Computed values

crystal	symmetry	method	remark	heat of formation [eV/atom]
Sc<sub>6</sub>Ru<sub>5</sub>Sn	Immm, no. 71	hybrid DFT (HSE06)	doubtful: it includes the strain energy of another functional's geometry	-0.77
AuPO<sub>4</sub>	C2/c, no. 15	DFT (PBEsol)	-	-1.40
RuFeP<sub>2</sub>	Pmc2<sub>1</sub>, no. 26	MS-B86bl	-	-0.54
AgAu<sub>7</sub>CuSn<sub>2</sub>	Cm, no. 8	SG4	doubtful: it includes the strain energy of another functional's geometry	-0.06
Y<sub>4</sub>Zn<sub>3</sub>Al	R-3m, no. 166	DFT (PBEsol)	-	-0.38
Mo<sub>8</sub>Cr	I4/mmm, no. 139	r²SCAN+rVV10	-	0.06
Sn2Si4CGe5	R3	DFT (r2SCAN)	-	0.24
RuWPt<sub>4</sub>Al<sub>8</sub>	C2/m, no. 12	DFT (PBEsol)	-	-0.76
SrCuAs	P-6m2, no. 187	DFT (PBEsol)	-	-0.79
Ta<sub>5</sub>Pt	C2/m, no. 12	MACE-MPA-0 (machine-learned potential)	-	-0.23
AgCo<sub>4</sub>MnSe<sub>8</sub>	F-43m, no. 216	MACE-MPA-0 (machine-learned potential)	-	-0.32
CaSc<sub>4</sub>Zn<sub>5</sub>	P4/mmm, no. 123	DFT (LDA)	doubtful: it includes the strain energy of another functional's geometry	-0.35